Simulation summary

BEEF-vdW run on monoclinic Li₂LuBiTe₄ in P2/m finished: formation energy = -0.87 eV/atom
DFT (r2SCAN) run on Sc7GaN8 in Cmmm finished: formation energy = -1.91 eV/atom
hybrid DFT (HSE06) run on Ti3ZrC4 in P-6m2 finished: theoretical band gap = 0.00 eV
DFT (PBEsol) run on rhombohedral CaSc₂ZrO₆ in R3 (remark: without LO-TO splitting) finished: highest zone-center phonon frequency = 651 cm-1